[GGA-PBEsol] AlGa3N4 in Pm, +1.2% uniaxial strain along [010]: calculated energy band gap = 2.34 eV; vs lab value: Al0.25Ga0.75N (alloy, amorphous): optical gap 4.1 eV (film, from transmission cutoff near 300 nm, UV-visible transmission)